Computed values

Within r²SCAN, a (110) slab of tetragonal AlMgPt2 [P4/mmm, tetragonal] (film 4.1 angstroms in thickness) is found to have a ⟨d_NN⟩ of 2.635 Å, a vertical distance between the film's topmost and bottommost nuclei of 2.350 Å and a closest atom–atom distance of 2.554 Å.

Within rVV10, a Bi atom occupying a Hf lattice site (Bi_Hf) (site 1 of 2) in trigonal Hf4Se10Ta [P-3m1, trigonal] (6.25% Bi-doped) is found to have a DOS within ~0.4 eV of E_F of 0.266 states/eV per atom.

Within PET-MAD-S 1.6+D3(BJ) (machine-learned potential), monoclinic Hf3Se5Te3Zr [Cm, monoclinic] is found to have a Hill shear modulus of 21.21 GPa, a Young's modulus (Voigt–Reuss–Hill average) of 51.41 GPa and a Poisson's ratio (Hill) of 0.212.

Within HSE, a Ni atom occupying a Hg lattice site (Ni_Hg) in metacinnabar (HgS) (on 1 of 16 sublattice sites) (remark: doubtful: it includes the strain energy of another functional's geometry) is found to have a substitutional energy of 0.10 eV.

A Ga atom occupying a Ni lattice site (Ga_Ni) in tetragonal Ni2Si2Zr [I4/mmm, tetragonal] (on 1 of 10 sublattice sites) was studied in mBEEF (remark: doubtful: it includes the strain energy of another functional's geometry), where its substitutional energy equals 1.39 eV.

A (101) slab of tetragonal AlNNiSc [P4/nmm, tetragonal] (film 9.4 angstroms in thickness) was studied in BEEF-vdW, where its DOS within ~0.2 eV of E_F equals 0.496 states/eV per atom.

Within r²SCAN, an Ir atom occupying a Rh lattice site (Ir_Rh) in orthorhombic AsRhS [Pca21, orthorhombic] (on 1 of 8 sublattice sites) is found to have a unit-cell parameter a of 5.809 Å, a unit-cell parameter b of 5.818 Å, a unit-cell parameter c of 5.801 Å, an average nearest-neighbor distance at the 6-coordinate dopant site of 2.427 Å and a relative change in volume per atom of 0.043 %.

Within HSE, a (100) slab of tetragonal Pd2Sc2Sn [P4/mbm, tetragonal] (film 3.7 angstroms in thickness) is found to have a DOS within ~0.2 eV of E_F of 0.363 states/eV per atom.

Co4CuPt3Ni6 [P1] was studied in HSE, where its calculated E_g equals 0.00 eV.

Within r²SCAN, orthorhombic AlAs3Ga3N [Pmm2, orthorhombic] is found to have a DOS within ~0.4 eV of E_F of 0.026 states/eV per atom.

Measurements on AuSn4 (η, PtSn4 type, Aea2) find a formation enthalpy of -39.5 kJ/mol, or -0.0819 eV/atom. eta-AuSn4 [Ccce, orthorhombic] was studied in BLYP (remark: doubtful: it includes the strain energy of another functional's geometry), where its ΔE_f equals 0.12 eV atom⁻¹.

A (110) slab of tetragonal CrMnV4 [P4/mmm, tetragonal] (film 4.1 angstroms in thickness) was studied in HSE (remark: doubtful: it includes the strain energy of another functional's geometry), where its specific surface energy equals 3.27 J m-2.